At the LAK ΔSCF on r2SCAN geometries level, a Zn atom (neighbours O at 1.88, 1.92, 1.98 and 2.11 Å; nearest metal Zn at 3.00 Å) in amorphous InGaZnO4 generated with a cooling rate of 270 K/ps (quenched sample no. 7, free of defects) (remark: not checked against measurements; a learned potential made the glass) shows a Zn 2p XPS binding energy shift vs. the mean over Zn atoms in the defect-free film of 0.00 eV.